Calculated properties

ZnSnBi₂ (R3m)
functional: PET-MAD-S 1.6 (machine-learned potential)
min. optical phonon freq. at Γ (imag. as negative): 29.79 cm⁻¹

PdCoNi₂ (F-43m)
functional: PBE
unit-cell parameter a: 5.819 Å
theoretical density: 9.531 g/cm3
avg. NN distance rNN: 2.520 Å

HgZnS₂ (P3m1)
functional: PET-OMAD-S+D3(BJ) (machine-learned potential)
remark: without LO-TO splitting
maximum zone-center phonon frequency (no LO-TO splitting): 346 cm⁻¹

Y₃Si₆N₁₁ (P4bm), (001) plane strained biaxially by +1%
functional: PBEsol
atomic volume: 12.0 Å³/atom

Rb₂KAsF₆ (Fm-3m)
functional: r2SCAN
atomic volume: 18.7 Å³/atom

MgCu₃O₄ (Pm)
functional: PET-OMat-S (machine-learned potential)
remark: without LO-TO splitting
maximum zone-center phonon frequency (no LO-TO splitting): 551 cm⁻¹

NiAgCu₂ (R3m), ε_[0001] = +1%, uniaxial
functional: MACE-MPA-0 (machine-learned potential)
atomic volume: 13.4 Å³/atom

LuGaO₃ (P3m1), (0001) plane strained biaxially by -2.4%
functional: PBE
calculated energy band gap: 1.17 eV